Simulation summary

r²SCAN gives an In atom (bonded to 5 O and 1 H; to 6 O without the defect; 2.35 Å from the defect) at an O vacancy holding one H (charge -1; as H on metal; the missing O was bonded to 3 In and 1 Ga; nearest metals Ga at 1.5 Å, Zn at 1.9 Å, Ga at 2.2 Å, Zn at 3.2 Å and Ga at 3.3 Å) in amorphous InGaZnO4 (remark: not checked against measurements; a learned potential made the glass; metals trap two of the electrons, and in HSE06 such forms are almost never as stable as charge +1; without the cell's charged background, about 0.2 eV higher per unit of positive charge; with the core hole its sign may differ) an In 1s binding energy shift in the initial-state approximation, relative to the In mean in the pristine film of 0.62 eV and an initial-state In 1s core-level binding energy shift relative to the same atom in the defect-free structure of 0.20 eV.